| Crystal | Case | Functional | Remark | Solution energy (from the free gas, negative if bound) [eV] |
|---|---|---|---|---|
| Si40O40N18C10H14 model of amorphous SiOCN with 11 at.% hydrogen | one Cl2 molecule, site of lowest insertion energy in one supercell, nearest atom of the unperturbed glass 3.14 Å from its center, tightest contact Cl–H 2.40 Å | r2SCAN on r2SCAN+rVV10 geometries | not checked against measurements; the glass is a bond-switching model; for the intact gas, which may also react with the glass | -0.37 |